First-principles data

HISS gives nitrogen on the oxygen site near the interface of a-HfO2 on a-InGaZn4O7 (d = 0.8 Å from interface 2 into a-InGaZn4O7, first shell 1 Hf / 1 In / 2 Zn) (remark: one site in one model; the glass itself may hold the carrier; includes a wider rearrangement of the stack; not converged with the cell's size; the same calculation in HSE06 missed its lab check) an E(+4/-1) − E_V, with E_V of amorphous InGaZn4O7 of 2.66 eV.
HISS gives substitutional C on an O site with added H near the amorphous Al2O3/amorphous InGaZn4O7 interface (at a depth of 6.6 Å in amorphous InGaZn4O7 from interface 1) (remark: one site in one model; a metastable level in HSE06; the passivant doesn't stay bonded at the defect; includes a wider rearrangement of the stack; the same calculation in HSE06 missed its lab check) an E(0/-1) − E_V, with E_V of amorphous InGaZn4O7 of 2.20 eV.